Relaxed structures from a DFT study of Cu on Ga's site at the Ga core of the Frank partial of vacancy type in GaAs (F-43m)

They can include metastable forms and reference structures, such as a clean host or a free molecule. Learned potentials proposed many of the starting structures, and made any amorphous part.

The defect in the dipole's cell (As308CuGa307, charge -2), relaxed in r2SCAN:
616
Lattice="21.3215 -21.2769 -1.8854 20.0624 21.2769 1.9412 0 0 16.0337" pbc="T T T"
Ga 26.291 -11.033 0.029
As 26.3 -8.579 0.033
Ga 28.554 -7.604 0.01
Ga 7.864 -6.638 0.043
As 28.54 -5.202 0.015
Ga 24.017 -4.542 0.04
As 7.915 -4.167 0.032
Ga 30.593 -3.859 0.037
Ga 10.279 -3.613 -0.032
Ga 3.35 -2.955 0.031
As 24.081 -2.11 0.023
Ga 26.358 -1.261 0.048
As 3.494 -0.47 0.042
As 19.098 -18.346 0.092
Ga 21.483 -17.581 0.094
As 21.578 -15.117 0.073
Ga 23.936 -14.335 0.06
Ga 16.939 -14.101 0.077
As 23.969 -11.873 0.05
As 16.998 -11.635 0.07
Ga 19.344 -10.948 0.064
Ga 12.428 -10.4 0.077
As 19.378 -8.499 0.061
As 12.446 -7.944 0.089
Ga 21.701 -7.754 0.051
Ga 14.815 -7.387 0.059
As 33.052 -7.44 0.051
Ga 35.261 -6.259 0.054
As 21.713 -5.311 0.051
As 14.851 -4.955 0.061
Ga 17.199 -4.327 0.068
As 35.278 -3.736 0.058
Ga 37.629 -2.855 0.056
As 17.256 -1.908 0.093
Ga 19.576 -1.176 0.076
Ga 12.706 -0.594 0.096
As 37.703 -0.357 0.051
Ga 29.561 -1.699 0.182
Ga 14.961 2.117 0.217
As 12.604 1.737 0.87
Ga 9.471 7.577 1.789
As 7.358 6.186 1.94
As 14.093 7.654 1.925
As 9.529 10.032 1.88
Ga 11.677 11.352 1.916
Ga 27.457 -14.282 2.035
As 27.474 -11.784 2.041
Ga 29.686 -10.6 2.018
As 29.759 -8.145 2.043
Ga 25.15 -7.769 2.04
As 25.161 -5.325 2.034
Ga 27.434 -4.417 2.037
As 4.504 -3.833 2.033
Ga 6.892 -3.163 2.034
Ga 34.015 -2.951 2.047
As 27.736 -1.993 1.97
As 7.171 -0.649 2.023
As 34.043 -0.308 2.045
Ga 4.809 0.32 2.021
As 23.007 1.173 2.047
Ga 25.322 1.947 2.035
As 4.966 2.82 2.01
As 32.153 3.486 2.024
Ga 7.373 3.613 2.017
Ga 34.532 4.03 2.027
As 25.309 4.358 2.02
As 18.542 4.522 2.044
Ga 27.657 4.925 2.023
Ga 20.833 5.298 2.026
As 34.648 6.52 2.014
As 27.724 7.363 2.003
As 20.848 7.74 1.993
Ga 30.102 7.867 2.008
Ga 23.163 8.477 1.996
Ga 16.338 8.583 1.963
As 30.122 10.327 1.998
As 23.187 10.923 1.982
As 16.306 11.024 1.951
Ga 25.527 11.604 1.989
Ga 18.611 11.865 1.965
As 25.561 14.053 1.978
As 18.635 14.32 1.956
Ga 20.973 15.104 1.966
As 21.043 17.564 1.96
As 22.674 -18.408 2.103
Ga 17.922 -17.497 2.095
As 25.115 -15.147 2.067
As 18.056 -15.015 2.081
Ga 20.415 -14.28 2.078
As 20.475 -11.816 2.067
As 13.547 -11.328 2.071
Ga 22.811 -11.046 2.057
Ga 15.899 -10.711 2.074
As 22.839 -8.59 2.051
As 15.925 -8.26 2.074
As 8.958 -7.563 2.055
Ga 18.274 -7.618 2.068
Ga 11.308 -6.96 2.064
Ga 31.881 -6.718 2.061
As 18.305 -5.182 2.072
As 11.325 -4.476 2.069
Ga 20.624 -4.451 2.062
As 31.844 -4.231 2.095
Ga 13.736 -4.112 2.067
As 20.714 -2.015 2.07
As 13.71 -1.718 2.075
Ga 23.036 -1.259 2.063
Ga 16.09 -1.076 2.082
Ga 38.942 0.449 2.053
Ga 31.827 1.005 2.108
As 16.262 1.316 2.092
Ga 18.532 2.091 2.063
Ga 13.997 5.262 2.128
As 11.572 4.747 2.536
As 12.749 1.5 3.386
As 10.848 6.884 3.664
Ga 12.894 8.285 3.905
As 12.886 10.715 3.924
As 15.143 14.25 3.945
As 17.499 17.597 3.95
As 19.965 20.875 3.949
Ga 26.266 -11.042 4.045
As 26.274 -8.592 4.047
As 12.448 -7.933 4.045
Ga 28.486 -7.544 4.028
As 33.066 -7.459 4.043
As 28.565 -5.164 4.037
Ga 24.051 -4.531 4.048
As 35.27 -3.734 4.05
Ga 30.434 -3.491 4.039
Ga 3.349 -2.959 4.029
Cu 29.161 -1.557 4.031
Ga 26.513 -1.196 4.041
As 3.499 -0.475 4
Ga 1.157 0.395 3.996
As 30.525 0.354 4.046
Ga 35.341 0.495 4.036
As 26.44 1.184 4.049
Ga 21.878 2.01 4.049
Ga 15.047 2.111 4.028
As 8.554 2.616 4.046
As 35.608 3.04 4.034
Ga 3.743 3.654 3.996
As 28.745 4.123 4.042
As 21.922 4.448 4.036
Ga 31.129 4.489 4.039
Ga 24.232 5.186 4.041
Ga 17.436 5.345 4.046
As 31.21 6.95 4.018
Ga 33.573 7.487 4.02
As 24.274 7.62 4.001
As 17.44 7.778 3.987
Ga 26.615 8.273 3.989
Ga 19.738 8.584 3.998
As 26.641 10.71 3.987
As 19.748 11.033 3.976
Ga 29.015 11.252 4
Ga 15.126 11.774 3.953
Ga 22.074 11.796 3.984
As 22.118 14.253 3.973
Ga 24.471 14.97 3.983
Ga 17.458 15.128 3.956
Ga 19.864 18.397 3.958
As 19.098 -18.349 4.102
Ga 21.482 -17.587 4.107
As 21.573 -15.125 4.085
Ga 23.927 -14.345 4.075
Ga 16.94 -14.104 4.082
As 23.953 -11.885 4.063
As 17.002 -11.637 4.075
Ga 19.348 -10.945 4.072
Ga 12.435 -10.388 4.06
As 19.387 -8.494 4.069
Ga 21.714 -7.746 4.06
Ga 14.814 -7.367 4.084
Ga 7.856 -6.634 4.059
Ga 35.264 -6.256 4.057
As 21.738 -5.299 4.06
As 14.842 -4.93 4.094
Ga 17.196 -4.323 4.076
As 7.9 -4.16 4.063
Ga 37.621 -2.857 4.063
As 24.21 -2.095 4.052
As 17.254 -1.905 4.066
Ga 19.572 -1.17 4.056
Ga 12.71 -0.785 4.134
As 37.703 -0.358 4.054
Ga 8.246 0.116 4.147
As 19.573 1.262 4.091
As 15.173 4.504 4.088
Ga 10.269 -3.638 4.176
Ga 11.031 3.094 4.251
As 10.352 -1.219 4.814
Ga 28.708 1.805 4.76
Ga 9.555 7.341 5.787
As 9.596 9.883 5.832
As 7.346 6.15 5.901
As 13.992 7.526 5.938
Ga 11.681 11.327 5.926
Ga 27.491 -14.303 6.048
As 27.489 -11.8 6.035
Ga 29.715 -10.644 5.955
As 29.771 -8.173 5.991
Ga 31.879 -6.717 6.018
Ga 27.432 -4.41 6.034
As 31.844 -4.226 5.99
As 4.468 -3.848 6.042
Ga 23.015 -1.27 6.038
As 34.113 -0.344 6.049
Ga 4.662 0.341 6.03
Ga 31.904 0.866 5.983
As 22.964 1.162 6.047
Ga 25.248 1.909 6.039
As 4.948 2.823 5.999
As 32.151 3.417 6.028
Ga 7.373 3.606 6.017
Ga 34.516 4.022 6.034
As 25.347 4.342 6.03
Ga 27.68 5.053 6.023
Ga 20.817 5.287 6.041
As 34.648 6.514 6.026
As 27.711 7.455 6.013
As 20.86 7.732 5.998
Ga 30.105 7.886 6.016
Ga 16.249 8.516 5.98
Ga 23.173 8.478 6.003
As 30.13 10.342 6.009
As 23.188 10.922 5.99
As 16.28 10.979 5.962
Ga 25.532 11.585 5.997
Ga 18.589 11.843 5.975
As 25.561 14.04 5.99
As 18.623 14.306 5.964
Ga 20.964 15.096 5.972
As 21.04 17.559 5.963
As 22.686 -18.407 6.115
Ga 17.922 -17.495 6.102
As 25.133 -15.148 6.075
As 18.053 -15.013 6.09
Ga 20.411 -14.279 6.086
As 20.472 -11.815 6.078
As 13.534 -11.314 6.078
Ga 22.807 -11.044 6.067
Ga 15.895 -10.728 6.079
As 22.837 -8.588 6.066
As 15.925 -8.282 6.076
Ga 25.148 -7.765 6.051
As 8.971 -7.57 6.062
Ga 18.271 -7.625 6.074
Ga 11.357 -7.088 6.077
As 25.161 -5.321 6.06
As 18.3 -5.19 6.075
As 11.411 -4.66 6.083
Ga 20.619 -4.458 6.062
Ga 13.748 -4.009 6.1
Ga 6.834 -3.164 6.064
Ga 34.032 -2.971 6.057
As 20.687 -2.024 6.058
As 27.753 -1.99 6.105
As 13.859 -1.565 6.141
Ga 16.21 -1.034 6.086
As 6.922 -0.633 6.084
Ga 38.949 0.445 6.059
As 16.064 1.369 6.133
Ga 18.4 2.106 6.078
As 18.514 4.533 6.069
Ga 13.899 5.078 6.074
As 12.109 3.433 6.387
Ga 28.619 1.812 7.241
As 10.382 -1.183 7.341
As 10.702 6.868 7.842
Ga 29.563 -1.704 7.919
Ga 12.83 8.208 7.936
As 12.87 10.667 7.935
Ga 26.29 -11.033 8.045
As 26.3 -8.58 8.049
Ga 28.553 -7.605 8.023
As 33.053 -7.44 8.031
As 28.539 -5.204 8.046
As 7.915 -4.167 8.048
Ga 30.593 -3.865 8.05
Ga 10.279 -3.613 7.984
Ga 3.35 -2.955 8.047
Ga 26.359 -1.255 8.01
Ga 8.333 0.213 7.963
Ga 1.155 0.397 8.035
As 30.545 0.496 8.016
As 26.406 1.137 8.032
As 8.584 2.825 8.045
As 35.608 3.038 8.037
Ga 3.763 3.654 8.005
As 28.734 4.109 8.01
As 21.929 4.445 8.039
Ga 31.122 4.474 8.013
Ga 24.234 5.187 8.017
As 31.205 6.938 8.02
Ga 33.565 7.493 8.023
As 24.271 7.62 8.015
As 17.448 7.778 7.981
Ga 26.612 8.27 8.033
Ga 19.743 8.581 7.991
As 26.637 10.706 8.013
As 19.748 11.03 7.98
Ga 29.009 11.25 8.011
Ga 15.106 11.76 7.957
Ga 22.072 11.792 7.99
As 15.136 14.244 7.951
As 22.109 14.247 7.98
Ga 24.458 14.959 7.987
Ga 17.455 15.126 7.964
As 17.5 17.598 7.955
Ga 19.87 18.4 7.965
As 19.99 20.879 7.957
As 19.099 -18.345 8.108
Ga 21.483 -17.581 8.111
As 21.578 -15.118 8.089
Ga 23.936 -14.335 8.077
Ga 16.936 -14.106 8.094
As 23.969 -11.874 8.067
As 16.996 -11.639 8.087
Ga 19.342 -10.95 8.082
Ga 12.427 -10.403 8.094
As 19.377 -8.5 8.08
As 12.445 -7.946 8.106
Ga 21.701 -7.754 8.07
Ga 14.814 -7.388 8.075
Ga 7.863 -6.637 8.06
Ga 35.262 -6.26 8.067
As 21.713 -5.311 8.071
As 14.851 -4.957 8.077
Ga 24.018 -4.541 8.058
Ga 17.199 -4.327 8.081
As 35.279 -3.738 8.061
Ga 37.63 -2.856 8.073
As 24.085 -2.109 8.07
As 17.256 -1.909 8.101
Ga 19.576 -1.176 8.075
Ga 12.705 -0.594 8.11
As 3.494 -0.47 8.059
As 37.705 -0.358 8.067
Ga 35.344 0.5 8.052
As 19.578 1.256 8.051
Ga 21.881 2.006 8.051
As 15.115 4.521 8.116
Ga 17.392 5.348 8.078
Ga 14.962 2.117 8.231
Ga 10.73 4.366 8.157
As 12.605 1.737 8.884
Ga 9.471 7.577 9.803
As 14.093 7.654 9.94
As 9.53 10.033 9.888
Ga 11.678 11.352 9.925
Ga 29.69 -10.62 10.033
As 29.767 -8.165 10.05
Ga 27.43 -4.375 10.041
As 4.504 -3.833 10.049
As 27.725 -1.947 10.045
As 7.172 -0.649 10.04
Ga 4.81 0.32 10.038
Ga 31.855 0.971 10.038
Ga 25.315 1.938 10.044
As 4.966 2.82 10.027
As 32.146 3.463 10.036
Ga 7.373 3.613 10.034
Ga 34.528 4.02 10.039
As 25.304 4.351 10.04
Ga 27.651 4.916 10.033
Ga 20.832 5.298 10.04
As 7.358 6.186 9.955
As 34.643 6.512 10.029
As 27.723 7.355 10.022
As 20.847 7.74 10.009
Ga 30.1 7.861 10.025
Ga 23.161 8.479 10.013
Ga 16.339 8.583 9.979
As 30.121 10.322 10.017
As 23.186 10.924 9.999
As 16.306 11.024 9.966
Ga 25.526 11.604 10.006
Ga 18.611 11.864 9.981
As 25.561 14.054 9.995
As 18.635 14.32 9.971
Ga 20.973 15.104 9.983
As 21.043 17.564 9.975
As 22.675 -18.408 10.12
Ga 17.926 -17.496 10.112
As 25.115 -15.147 10.084
As 18.056 -15.015 10.098
Ga 20.416 -14.278 10.095
Ga 27.458 -14.286 10.052
As 20.477 -11.815 10.085
As 27.474 -11.788 10.057
As 13.542 -11.339 10.088
Ga 22.814 -11.042 10.073
Ga 15.894 -10.718 10.091
As 22.845 -8.586 10.07
As 15.92 -8.267 10.091
Ga 25.159 -7.76 10.055
As 8.957 -7.564 10.071
Ga 18.268 -7.623 10.085
Ga 11.307 -6.962 10.08
Ga 31.902 -6.781 10.056
As 25.164 -5.312 10.059
As 18.296 -5.187 10.088
As 11.324 -4.477 10.086
Ga 20.613 -4.456 10.076
As 31.898 -4.28 10.064
Ga 13.735 -4.113 10.082
Ga 6.893 -3.163 10.05
Ga 34.057 -2.948 10.064
As 20.677 -2.019 10.082
As 13.709 -1.718 10.089
Ga 22.983 -1.255 10.069
Ga 16.088 -1.076 10.092
As 34.062 -0.316 10.057
Ga 38.942 0.45 10.068
As 22.996 1.175 10.061
As 16.262 1.315 10.107
Ga 18.532 2.09 10.075
As 18.541 4.521 10.059
Ga 13.997 5.261 10.143
As 11.572 4.748 10.55
As 12.749 1.5 11.401
As 10.849 6.884 11.677
Ga 12.896 8.284 11.92
As 12.888 10.715 11.935
Ga 28.522 -7.577 12.044
Ga 3.351 -2.959 12.046
Ga 29.511 -1.706 12.034
As 3.499 -0.475 12.018
Ga 1.157 0.396 12.014
Ga 15.047 2.111 12.044
As 35.608 3.04 12.05
Ga 3.743 3.653 12.013
As 31.204 6.93 12.034
Ga 33.567 7.475 12.037
As 24.272 7.62 12.017
As 17.44 7.777 12.004
Ga 26.612 8.271 12.004
Ga 19.737 8.583 12.015
As 26.64 10.708 12.004
As 19.748 11.032 11.992
Ga 29.013 11.251 12.017
Ga 15.128 11.772 11.968
Ga 22.073 11.797 12
As 15.145 14.247 11.957
As 22.118 14.254 11.99
Ga 24.471 14.97 12
Ga 17.461 15.127 11.973
As 17.503 17.596 11.964
Ga 19.867 18.397 11.975
As 19.965 20.875 11.966
As 19.1 -18.346 12.12
Ga 21.485 -17.584 12.124
As 21.576 -15.12 12.102
Ga 23.933 -14.34 12.092
Ga 16.935 -14.11 12.1
As 23.961 -11.876 12.08
As 16.997 -11.643 12.092
Ga 19.343 -10.951 12.089
Ga 26.277 -11.035 12.062
Ga 12.432 -10.393 12.076
As 26.287 -8.578 12.063
As 19.38 -8.501 12.086
As 12.445 -7.936 12.061
Ga 21.706 -7.755 12.076
As 33.077 -7.473 12.06
Ga 14.81 -7.371 12.101
Ga 7.856 -6.633 12.075
Ga 35.275 -6.267 12.075
As 21.717 -5.312 12.077
As 28.51 -5.184 12.054
As 14.837 -4.934 12.11
Ga 24.023 -4.543 12.065
Ga 17.189 -4.326 12.093
As 7.9 -4.159 12.079
Ga 30.563 -3.864 12.057
As 35.287 -3.741 12.067
Ga 37.637 -2.856 12.08
As 24.095 -2.111 12.069
As 17.236 -1.907 12.083
Ga 26.378 -1.266 12.063
Ga 19.548 -1.169 12.071
As 37.705 -0.357 12.072
As 30.532 0.484 12.061
Ga 35.346 0.503 12.055
As 26.396 1.126 12.062
As 19.565 1.262 12.107
Ga 21.869 2.014 12.064
As 8.555 2.616 12.062
As 28.732 4.105 12.061
As 21.917 4.45 12.053
As 15.173 4.504 12.104
Ga 31.12 4.465 12.055
Ga 24.227 5.186 12.058
Ga 17.436 5.344 12.062
Ga 10.269 -3.638 12.192
Ga 12.713 -0.785 12.151
Ga 8.247 0.116 12.164
Ga 11.032 3.095 12.266
As 10.354 -1.219 12.832
Ga 28.609 1.81 12.823
Ga 9.559 7.331 13.803
As 9.601 9.873 13.849
As 7.347 6.148 13.918
Ga 11.69 11.312 13.943
Ga 29.72 -10.663 13.974
As 29.779 -8.193 14.019
Ga 4.663 0.34 14.047
As 4.949 2.822 14.016
Ga 7.374 3.604 14.034
As 25.341 4.333 14.043
Ga 27.673 5.049 14.044
As 34.642 6.505 14.044
As 13.992 7.526 13.955
As 27.708 7.451 14.029
As 20.859 7.732 14.016
Ga 30.103 7.881 14.031
Ga 16.249 8.515 13.998
Ga 23.171 8.479 14.02
As 30.127 10.337 14.023
As 23.188 10.922 14.006
As 16.28 10.978 13.979
Ga 25.532 11.585 14.013
Ga 18.589 11.842 13.992
As 25.56 14.04 14.007
As 18.624 14.305 13.981
Ga 20.965 15.095 13.99
As 21.042 17.559 13.98
As 22.686 -18.407 14.132
Ga 17.923 -17.495 14.121
As 25.134 -15.148 14.093
As 18.054 -15.012 14.107
Ga 20.413 -14.277 14.103
Ga 27.492 -14.307 14.065
As 20.475 -11.813 14.094
As 27.489 -11.804 14.053
As 13.532 -11.316 14.094
Ga 22.811 -11.039 14.085
Ga 15.893 -10.73 14.096
As 22.844 -8.583 14.081
As 15.921 -8.285 14.092
Ga 25.156 -7.755 14.07
As 8.971 -7.57 14.077
Ga 18.266 -7.628 14.091
Ga 11.356 -7.089 14.093
Ga 31.899 -6.777 14.057
As 25.164 -5.308 14.07
As 18.291 -5.194 14.093
As 11.41 -4.66 14.1
Ga 20.608 -4.462 14.081
Ga 27.429 -4.366 14.064
As 31.897 -4.273 14.055
Ga 13.747 -4.01 14.118
As 4.468 -3.848 14.059
Ga 6.835 -3.164 14.081
Ga 34.072 -2.964 14.073
As 20.647 -2.027 14.079
As 27.746 -1.942 14.063
Ga 22.958 -1.267 14.065
Ga 16.209 -1.034 14.109
As 6.923 -0.634 14.1
As 34.122 -0.346 14.071
Ga 38.95 0.448 14.079
Ga 31.916 0.849 14.075
As 22.945 1.163 14.065
Ga 25.231 1.899 14.055
Ga 18.398 2.106 14.098
As 32.145 3.401 14.05
Ga 34.515 4.011 14.055
As 18.512 4.533 14.087
Ga 13.899 5.078 14.091
Ga 20.815 5.287 14.06
As 13.858 -1.565 14.161
As 16.062 1.369 14.151
As 12.109 3.433 14.402
Ga 28.613 1.804 15.299
As 10.383 -1.183 15.359
As 10.703 6.865 15.862
Ga 8.333 0.212 15.98
As 26.393 1.131 16.047
Ga 3.763 3.654 16.022
As 28.732 4.111 16.03
Ga 31.121 4.475 16.039
Ga 24.235 5.186 16.032
As 31.203 6.939 16.034
Ga 33.564 7.491 16.042
As 24.271 7.62 16.029
As 17.448 7.778 15.999
Ga 12.83 8.206 15.955
Ga 26.611 8.272 16.049
Ga 19.743 8.581 16.009
As 12.871 10.665 15.959
As 26.637 10.707 16.028
As 19.748 11.029 15.998
Ga 29.009 11.25 16.026
Ga 15.108 11.757 15.976
Ga 22.072 11.791 16.007
As 15.138 14.241 15.973
As 22.109 14.247 15.998
Ga 24.458 14.959 16.004
Ga 17.457 15.125 15.982
As 17.504 17.597 15.975
Ga 19.873 18.4 15.983
As 19.99 20.879 15.974
Ga 1.155 0.397 16.052
As 30.539 0.504 16.089
Ga 35.341 0.5 16.095
As 19.577 1.256 16.072
Ga 21.879 2.007 16.077
As 8.585 2.824 16.062
As 35.609 3.039 16.059
As 21.929 4.445 16.058
As 15.114 4.521 16.134
Ga 17.392 5.347 16.097
Ga 10.731 4.363 16.177
